First-principles data

## Sc8Si3Te4Se (R-3m, rhombohedral), neutral point defect Si_i, 32-atom cell, from the pure elements
SevenNet-l3i5 (machine-learned potential) results
formation energy: 1.3 eV

## Sn4Au3Sr2Ge (P-4m2, tetragonal), neutral point defect Ge_Au (5-fold site), 30-atom cell, from the pure elements
SevenNet-0 (machine-learned potential) results
formation energy: 0.6 eV

## Zn4PdSc (F-43m, cubic), neutral point defect Pd_Sc, 24-atom cell, from the pure elements
hybrid DFT (HSE06) results
remark: doubtful: it includes the strain energy of another functional's geometry
formation energy: -0.7 eV

## Al4Ga3As7 (R3, rhombohedral), neutral point defect Va_As (site 2 of 3), 28-atom cell, from the pure elements
MS0 results
remark: doubtful: it includes the strain energy of another functional's geometry
formation energy: 4.2 eV

## Cu2AgMg3 (P4/mmm, tetragonal), neutral point defect Va_Cu, 24-atom cell, from the pure elements
hybrid DFT (HSE06) results
remark: doubtful: it includes the strain energy of another functional's geometry
formation energy: 0.6 eV

## Ba2SrHf2O7 (I4/mmm), neutral Hf vacancy, 24-atom cell, from the pure elements
DFT-PBEsol results
formation energy: 16.5 eV

## GaIn6N7 (Imm2, orthorhombic), neutral point defect In_i, 28-atom cell, from the pure elements
SCAN+rVV10 results
remark: doubtful: it includes the strain energy of another functional's geometry
formation energy: 5.7 eV

## Sb2SnSe5 (P1, triclinic), neutral point defect Va_Sb (site 1 of 2), 32-atom cell, from the pure elements
rVV10 results
formation energy: 1.2 eV

## PbC4O4 (I4_1/amd, tetragonal), neutral point defect Va_C (3-fold site), 36-atom cell, from the pure elements
DFT-PBEsol results
formation energy: 1.7 eV

## MgBa3O (Pm-3m, cubic), neutral point defect Va_Mg, 40-atom cell, from the pure elements
MACE-MPA-0 (machine-learned potential) results
remark: doubtful
formation energy: 0.5 eV

## Tl2Y2SSe3 (P3m1, trigonal), neutral point defect Va_S, 32-atom cell, from the pure elements
DFT (r2SCAN) results
formation energy: 4.5 eV

## PdPt7Ge2Si6 (Pm, monoclinic), neutral point defect Va_Pt (site 4 of 7), 32-atom cell, from the pure elements
DFT (r2SCAN) results
formation energy: 2.1 eV

## Cu11Sb3 (Pm, monoclinic), neutral point defect Va_Cu (site 4 of 11), 28-atom cell, Cu-rich
DFT-PBEsol results
formation energy: 0.4 eV

## GaInF6 (P-31c, trigonal), neutral point defect Ga_In, 48-atom cell, from the pure elements
DFT (LDA) results
remark: doubtful: it includes the strain energy of another functional's geometry
formation energy: -0.1 eV

## Zn7NiY2 (P-4m2, tetragonal), neutral point defect Va_Zn (site 5 of 5), 30-atom cell, from the pure elements
hybrid DFT (HSE06) results
remark: doubtful: it includes the strain energy of another functional's geometry
formation energy: 0.3 eV

## CsCl-type PuSe, neutral point defect Va_Se, 32-atom cell, Se-rich
DFT (r2SCAN) results
formation energy: 4.3 eV

## Au3BaSi (C2/m, monoclinic), neutral point defect Va_Au (8-fold site), 30-atom cell, from the pure elements
hybrid DFT (HSE06) results
remark: doubtful: it includes the strain energy of another functional's geometry
formation energy: 0.3 eV

## ZrTi2Se6, neutral Se vacancy (next to 1 Ti and 2 Zr) in a sheet, 27-atom cell, from the pure elements
vdW-DF2 results
remark: doubtful: it includes the strain energy of another functional's geometry
formation energy: 1.9 eV

## TlPdY (P31m, trigonal), neutral point defect Pd_Tl, 27-atom cell, from the pure elements
DFT (r2SCAN) results
formation energy: -0.1 eV

## Al7P6As (R3m), neutral As-on-Al antisite (site 4 of 7), 56-atom cell, from the pure elements
hybrid DFT (HSE06) results
remark: doubtful: it includes the strain energy of another functional's geometry
formation energy: 3.1 eV

## Ca2Zn4GeSi3 (P-4m2), neutral Zn vacancy (site 1 of 3), 30-atom cell, from the pure elements
DFT-PBEsol results
formation energy: 1.1 eV

## La4NP2Bi (Cmcm), neutral La vacancy (next to 2 N), 32-atom cell, from the pure elements
DFT (r2SCAN) results
formation energy: 6.2 eV

## Cu7Co (I4/mmm, tetragonal), neutral point defect Va_Cu (site 3 of 3), 32-atom cell, Cu-rich
DFT (r2SCAN) results
formation energy: 1.3 eV

## In6NP3As2 (Cm, monoclinic), neutral point defect Va_P (site 2 of 3), 36-atom cell, from the pure elements
PET-OMat-S (machine-learned potential) results
formation energy: 1.7 eV

## Ga2Al4N3P3 (Cm), neutral N vacancy (site 2 of 3), 24-atom cell, from the pure elements
PET-OMat-S (machine-learned potential) results
formation energy: 3.2 eV

## WTaS2Se2, neutral point defect Va_Se (next to 1 Ta and 2 W) in a sheet, 36-atom cell, from the pure elements
MS-PBEl results
remark: doubtful: it includes the strain energy of another functional's geometry
formation energy: 2.6 eV

## Pb4CaS5 (Immm, orthorhombic), neutral point defect Ca_Pb (site 2 of 2), 30-atom cell, from the pure elements
SevenNet-l3i5 (machine-learned potential) results
formation energy: -3.1 eV

## NiPS (Pca2_1, orthorhombic), neutral point defect Va_Ni, 24-atom cell, from the pure elements
DFT-PBEsol results
formation energy: 2.4 eV

## NiPtZr2Ge4 (Pm, monoclinic), neutral point defect Va_Pt, 32-atom cell, from the pure elements
MACE-MPA-0 (machine-learned potential) results
remark: doubtful: it relaxed to a cell whose proportions differ from the given one's by over 8%
formation energy: 2.0 eV

## AlGa2NiRh2Hf3 (Cm, monoclinic), neutral point defect N_i, 27-atom cell, from the pure elements
DFT-PBEsol results
formation energy: -1.0 eV

## Ga2Ti3N (P4_132, cubic), neutral point defect Va_N, 24-atom cell, from the pure elements
DFT (r2SCAN) results
formation energy: 4.4 eV

## ZnCs2F5 (P4/mmm, tetragonal), neutral point defect H_i, 32-atom cell, from the pure elements
hybrid DFT (HSE06) results
remark: doubtful: it includes the strain energy of another functional's geometry
formation energy: -4.1 eV